compound & space group & theory & theoretical band-gap energy [eV] \\
\hline
Ag10W3O14 & P2 & r²SCAN & 0.59 \\